Simulation summary

BeZnS$_{2}$, thin film exposing the (010) face, about 12 Å thick ({10-10} on the underlying hexagonal axes), with Se for the outermost S; GGA-PBEsol; average nearest-neighbor distance: 2.170 Å; thickness between the outermost atoms: 10.92 Å; nearest-neighbour distance from a substitution site to the rest of the slab: 2.217 Å